Calculations on the (001) surface of BaTi<sub>4</sub>O<sub>9</sub> [Pmmn, #59] with r2SCAN+rVV10 yield a VBM depth below vacuum of 7.45 eV. Calculations on Ag<sub>3</sub>InAl<sub>2</sub>Se<sub>6</sub> [I-4, #82] with HSE06+D3 yield a computed smallest direct band-gap energy E<sub>g</sub>,dir of 1.91 eV, a computed band gap with SOC of 1.85 eV, a calculated density of 5.41 g/cc and an E<sub>compound</sub> − E<sub>competing</sub> phases of 1 meV per atom. Calculations on SrCu<sub>6</sub>Ga<sub>6</sub> [Immm, #71] with DFT-r2SCAN yield a minimum anti-site pair energy of 0.24 eV. Calculations on V<sub>N</sub><sup>0</sup> in Y<sub>3</sub>Zr<sub>4</sub>N<sub>8</sub> [C2/m, #12] with DFT-r2SCAN yield a total magnetic moment change ΔM upon vacancy formation of 1.01 μ_B. Calculations on Cu2Mg11O13 [C2/m] with DFT-r2SCAN yield a computed smallest direct band-gap energy E<sub>g</sub>,dir of 1.22 eV. With the study of doping limits (r2SCAN, against HSE06's band edges), we obtain for enargite-type Cu<sub>3</sub>PS<sub>4</sub> a CBM energy minus n-type Fermi-level pinning energy of 1.071 eV and a p-type doping limit relative to the valence band maximum of -1.14 eV. Calculations on the (11-1) surface of Ba2GeAs2 [P21/c] with DFT-r2SCAN yield an E<sub>surf</sub> of 0.48 J m⁻². With DFT-r2SCAN, we obtain for KAsO<sub>2</sub>NH [R-3, #148] a bulk modulus of 31 GPa. Calculations on Ti<sub>2</sub>NbSn [Fm-3m, #225] with DFT-r2SCAN yield a weighted surface energy γ̄ (Wulff shape) of 1.86 J m⁻², a Wulff shape flatness of 1, an equilibrium crystal shape (ECS) elongation of 1, an ECS sphericity of 0.96 and an energy of formation for a particle 5 nanometres in size of -0.034 eV/atom. With DFT-r2SCAN, we obtain for the (10-1) surface of Sr<sub>2</sub>SmNbO<sub>6</sub> [P2<sub>1</sub>/c, #14] (remark: about 1.2 eV less on a face of like energy; 4f levels left out) a CBM depth below vacuum (semi-local functional) of 2.07 eV and a semilocal ionisation potential IP = E<sub>vac</sub> − E<sub>V</sub> of 5.88 eV. Calculations on the (210) surface of KBaAsO<sub>4</sub> [Pnma, #62] with DFT-r2SCAN yield a VBM depth below vacuum of 6.14 eV. Calculations on the (10-14) surface of HfZrN<sub>2</sub> [R-3m, #166] with DFT-PBEsol yield an E<sub>surf</sub> of 1.66 J m⁻². Calculations on Na<sub>2</sub>Zr<sub>4</sub>(NO<sub>4</sub>)(PO<sub>4</sub>)<sub>5</sub> [C2, #5] (ISPIN = 1) with DFT-HSE06 yield a computed E<sub>gap</sub> of 5.89 eV. Calculations on Ti3Zn2Ga [Cmmm] with DFT-PBEsol yield a ΔH<sub>f</sub> of -0.33 eV/atom. With DFT-r2SCAN, we obtain for the (112) surface of Ba2AgTe4 [P-4m2] an E<sub>surf</sub> of 0.38 J m⁻². Calculations on NaSbP<sub>2</sub>S<sub>6</sub> [P2<sub>1</sub>, #4] with DFT-HSE06 yield a computed smallest direct band-gap energy E<sub>g</sub>,dir of 3.03 eV and a computed band gap with SOC of 2.84 eV. Calculations on Ta2Nb3C4F [C2/m] (no spin) with DFT-r2SCAN yield a calculated density of 9.98 g/cc, a cohesive energy of 7.49 eV/atom and a DOS at E<sub>F</sub> of 0.358 per eV per atom. With DFT-r2SCAN, we obtain for InRuO<sub>4</sub> [P2/c, #13] a ΔH<sub>f</sub> of -1.37 eV/atom. Calculations on PuCu5Al7 [Imm2] with DFT-r2SCAN yield a √⟨v_F²⟩ of 4.54 10⁵ m/s, an ω<sub>p</sub> (E ∥ a) of 3.81 eV, an ω<sub>p</sub> (E ∥ b) of 2.93 eV and a ħω_p,c of 2.75 eV. With rev-vdW-DF2, we obtain for AgCuSe4 [P212121] a ΔH<sub>f</sub> of 0.02 eV/atom. Calculations on YZr<sub>3</sub>O [Pm-3m, #221] with DFT-r2SCAN yield a bulk modulus of 106 GPa. Calculations on InSiS3 [P-31m] with r2SCAN+rVV10 yield a bulk modulus of 36 GPa. Calculations on Er<sub>3</sub>Zr<sub>2</sub>Sn<sub>4</sub> [P2<sub>1</sub>/c, #14] (ISPIN = 1) with DFT-r2SCAN yield a ΔH<sub>f</sub> of -0.74 eV/atom. With RPA, on RPBE's structures, we obtain for the (110) surface of alpha-Ta<sub>5</sub>Si<sub>3</sub> a RPA adsorption energy of CO of -2.63 eV.